B5N3As2 [Cm], Te substituting for As (site 1 of 2), 1 in 6 / DFT-LDA (remark: doubtful: it includes the strain energy of another functional's geometry) / ΔE_sub 4.3 eV
orthorhombic Sb4Sc5Se [Immm, #71], neutral Sb self-interstitial, supercell size: 30 atoms, reference: pure elements / r²SCAN+SOC (remark: doubtful: it includes the strain energy of another functional's geometry) / formation energy E_f 3.3 eV
MgCu6Zn6 [P6/mmm], (10-11) surface, 7.6 Å film / HSE (remark: doubtful: it includes the strain energy of another functional's geometry) / surface energy 1.2 J m⁻²
U2PdS4 [Fdd2], Pt substituting for Pd, 1 in 4 / HLE17 (remark: doubtful: the moment doesn't fit the electron count, so bands are partly filled on this k-mesh) / total spin magnetic moment of the cell 18.11 Bohr magnetons / largest local spin magnetic moment μ_spin 2.487 Bohr magnetons
monoclinic ordered Ba0.2Sr0.8O(010) surface [C2/m, #12], d_slab = 3.7 Å / GGA-PBEsol / IP 3.2 eV
monoclinic TiVO4 (titanium vanadium oxide) [C2/m, #12], (001) facet, d_slab = 6.2 Å / PBEsol+SOC / net magnetic moment μ 0.2 μB per atom
tetragonal TiAg4 intermetallic [I4/m, #87], (100) facet, d_slab = 6.4 Å / r²SCAN / N(E) within ~0.2 eV of EF 0.883 states/eV per atom
rhombohedral ordered Sn1.5Ge0.5SiN4 [R3m, #160], neutral Si-on-N antisite (next to 1 Ge), 28-atom host supercell / r²SCAN (remark: doubtful: the result may have an error that comes from the set-up or the analysis) / average outward relaxation of the first-neighbor shell around the defect 0.574 angstrom
monoclinic CoPd2 intermetallic [C2/m, #12], (100) facet, d_slab = 4.8 Å / HSE / net magnetic moment μ 1.0 μB per atom
Ta3W2Mo intermetallic, (100) surface slab, thickness: approx. 8 Å, indexing: ordered cell / GGA-PBEsol / computed VBM–CBM gap 0.0 eV
monoclinic ordered GaP0.4As0.4Sb0.2 [C2, #5] / GGA-PBEsol (remark: without LO-TO splitting) / highest phonon wavenumber at q = 0 (without LO–TO splitting) 355 cm^-1
orthorhombic RbKAuBi intermetallic [Ama2, #40], substitutional Te impurity at the Bi site, 1-in-8 replacement / DD-RSH-CAM / computed maximum bandgap in the neighbourhood of the Fermi energy 0.463 eV / total spin magnetic moment of the cell 1 Bohr magnetons / largest local spin magnetic moment μ_spin 0.087 Bohr magnetons
tetragonal IrPt8 intermetallic [I4/mmm, #139], (110) facet, d_slab = 5.9 Å / MACE-MPA-0 (machine-learned potential) / surface energy 1.9 J m⁻²
Ga3VO7 [R3m] / MGGAC / computed maximum bandgap in the neighbourhood of the Fermi energy 3.856 eV / computed gap between the highest occupied and lowest unoccupied levels 3.856 eV
orthorhombic Ti2V2Cu intermetallic [Fmmm, #69] / HSE / N(E) within ~0.4 eV of EF 0.837 states/eV per atom
monoclinic ordered In0.8Ga0.2P0.2Sb0.8(010) surface [Cm, #8], d_slab = 8.9 Å / r²SCAN / E_vac − E_CBM 3.8 eV
tetragonal Zr2TiGe2 (zirconium titanium germanide) [P4/mbm, #127], neutral Ti-site vacancy, supercell size: 30 atoms, reference: pure elements / WC (remark: doubtful: it includes the strain energy of another functional's geometry) / formation energy E_f 2.6 eV
CoP2O7 [C2], Cl substituting for O (site 1 of 4), 1 in 21 / HSE / computed gap between the highest occupied and lowest unoccupied levels 0.464 eV / total spin magnetic moment of the cell 14 Bohr magnetons / largest local spin magnetic moment μ_spin 3.329 Bohr magnetons
trigonal Co2Ni7 intermetallic [P-31m, #162], (11-20) facet, d_slab = 4.2 Å / GGA-PBEsol / surface energy 2.7 J m⁻²
orthorhombic ordered WS0.5Se1.5 [Pmm2, #25], neutral S-site vacancy, supercell size: 24 atoms, reference: pure elements / r²SCAN+D3(BJ) / formation energy E_f 3.8 eV
cubic DyAg2In intermetallic [Fm-3m, #225] / PBEsol+D3(BJ)+U (remark: doubtful: the cells may be in different spin or electronic states, so their differences needn't come from the stated change) / net magnetic moment μ 1.2 μB per atom
tetragonal MnCu3Al4 intermetallic [P4/mmm, #123], neutral Cu-site vacancy (next to 8 Al, 5 Cu and 1 Mn), supercell size: 32 atoms, reference: pure elements / r²SCAN / formation energy E_f 0.2 eV
Y2ScNiZn2 [P2/m] / HISS / cell volume per atom 20 Å3/atom
BaNiGe [Pnma], (010) surface, 4.2 Å film / HISS+SOC (remark: doubtful: it includes the strain energy of another functional's geometry) / surface energy 1.0 J m⁻²
monoclinic Ga2O7Si2(010) surface [P21/c, #14], d_slab = 9.4 Å / HSE / surface energy 1.1 J m⁻²
tetragonal Ti2PdZn intermetallic [I4/mmm, #139], (100) facet, d_slab = 3.8 Å / r²SCAN / surface energy 1.7 J m⁻²
tetragonal Ta2Nb2Ru intermetallic [I4/mmm, #139] / HISS / N(E) within ~0.2 eV of EF 0.443 states/eV per atom
Li7VN4 [P42/nmc], neutral V-on-Li antisite (next to 4 Li, 4 N and 2 V), 48-atom cell, from the pure elements / r²SCAN / formation energy E_f 1.8 eV
tetragonal YZrAs (yttrium zirconium arsenide) [P4/nmm, #129], substitutional Bi impurity at the As site, 1-in-8 replacement / HISS / N(E) within ~0.4 eV of EF 0.579 states/eV per atom
Ti6TaAlC4 [P-6m2], neutral H interstitial, 48-atom cell, from the pure elements / GGA-PBEsol / formation energy E_f -0.8 eV
monoclinic ordered CdS0.75Se0.25(010) surface [C2/m, #12], d_slab = 3.9 Å / HSE / IP 5.9 eV
Sc2PtSn [P21/m], (010) surface, 8.8 Å film / r²SCAN / N(E) within ~0.2 eV of EF 0.477 states/eV per atom